Calculated properties

r²SCAN+rVV10 predicts that Cs2PuS3 (space group P21/m) has a magnetic moment per atom of 0.7 μ_B/atom.

r²SCAN gives Ge2 La6 Mn1 S14 (space group P3) a magnetic moment per atom of 0.0 μ_B/atom.

r²SCAN+U predicts that Ac1 Co3 F12 K2 (space group R-3) has a magnetic moment per atom of 0.6 μ_B/atom.

r²SCAN predicts that Al4 Ga2 Sr3 (space group P-6m2) has a magnetic moment per atom of 0.0 μ_B/atom.

r²SCAN+U predicts that Fe1 Mn2 O12 P3 (space group C2/c) has a magnetic moment per atom of 0.2 μ_B/atom.

r²SCAN+rVV10 gives YbYSe3 (space group Cmcm) a magnetic moment per atom of 0.0 μ_B/atom.

r²SCAN+U+rVV10 predicts that Br5 Cl1 Tl2 V1 (space group I4mm) has a magnetic moment per atom of 0.0 μ_B/atom.

r²SCAN gives Co2 Mg5 Y4 (space group P2/m) a magnetic moment per atom of 0.0 μ_B/atom.